Compound & Space group & System & Method & Remark & Result \\
\hline
FeGeS$_{2}$ & #2 & - & r2SCAN+rVV10 & - & net magnetic moment μ 0.0 μB/atom \\
Ca$_{2}$Pd$_{2}$O$_{5}$ & #11 & - & r2SCAN meta-GGA & - & volume per atom 12 Å³/atom \\
CsFeMoO$_{5}$ & #19 & - & r2SCAN meta-GGA & - & modulus of rigidity 8 GPa; modulus of elasticity 21 GPa \\
In2Ge3N4 & P21/m & - & r2SCAN meta-GGA & - & ΔE$_{f}$ 0.0 eV per atom \\
CaCoCrWSe6 & P1 & - & r2SCAN meta-GGA & the magnetic order is undecided & largest atomic magnetic moment 3.03 μ_B; magnetisation μ$_{0M}$ 0.17 T; magnitude of the spin polarisation of the Fermi-level density of states 15 %; energy gain of the FM state over the most stable alternative spin configuration -15 meV per magnetic atom \\
ThZr$_{2}$Se$_{3}$S$_{3}$ & #12 & - & r2SCAN+rVV10 & - & computed direct band gap 1.55 eV \\
NiPd5Hg4 & P4/mmm & - & r2SCAN meta-GGA & - & D$_{calc}$ 13.95 g/cc; energy above the lowest-energy combination of other phases 37 meV atom⁻¹; atomization energy per atom 2.86 eV per atom; density of states at the Fermi level 0.37 per eV per atom \\
BiInO2 & P63/mmc & (20-21) surface & r2SCAN+rVV10 & - & surface energy γ 1.0 J/m2 \\